formula & symmetry & case & method & remark & E$_{surf}$ [J/m2] \\
\hline
ramsdellite manganese dioxide & Pnma & (100) surface plane, 13.6 Å film & MACE-MPA-0 (machine-learned potential) & not the ground state & 0.86 \\